According to r²SCAN+rVV10, the band of the antisymmetric C-H stretch of CH3 bonded to C (2 modes per cell) at the reacting site after the step Si-H* + Hf(NEtMe)4 → Si-NEtMe* + HfH(NEtMe)3 on H-terminated Si(100)-(2×1) (one H per dimer atom) (1.2 nm² surface cell) (remark: not checked against measurements; this method's intensities are noisy on Si and Ge, and weak ones by twofold or more; the product may have lower forms) has a per-cell infrared absorption intensity for light polarized normal to the surface of 13 km/mol.
According to r²SCAN+rVV10, the band of the antisymmetric Hf-O stretch of OH bonded to Hf (one mode per cell) at the reacting site before the step Hf-O-H* + SiH3(NiPr2) → Hf-O-SiH3* + HNiPr2 (earlier: HfCl4 binds at O-H and loses Cl as HCl, then H2O replaces the grafted group's Cl with OH, releasing HCl (three times)) on α-cristobalite SiO2(101) slab bearing 4.9 single silanols (≡Si-OH) per square nanometer of surface (1.6 nm² surface cell) (remark: not checked against measurements; less sure, as it couples to atoms that were held) has a per-cell infrared absorption intensity for light polarized normal to the surface of 0.8 km/mol.
According to HSE06-D3(BJ), the band of the symmetric N-H stretch of weakly hydrogen-bonded NH2 bonded to Si (one mode per cell) at the reacting site after the step N-H* + SiMe3Cl → N-SiMe2Cl* + CH4 on β-Si3N4(0001) with NH2 and NH coverages of 6.0 and 6.0 nm⁻² (1.5 nm² surface cell) (remark: not checked against measurements; the product may have lower forms) has a per-cell infrared absorption intensity for light polarized normal to the surface of 5.3 km/mol.